Simulation summary

cadmium-doped Hf₀.₅Zr₀.₅O₂ in the polar Pca2_1 phase, Cd on 9.38% of cation sites with compensating V_O on 4.69% of O sites, stress-free, one quasi-random Zr15Hf14Cd3O61 cell / r²SCAN+rVV10 (remark: the polar phase is strongly distorted; a more distorted form of the stress-free polar phase is lower) / average Z*_Born(Cd) 2.55 e / average Z*_Born(Hf) 5.19 e / average Z*_Born(Zr) 5.31 e / average Z*_Born(O) -2.62 e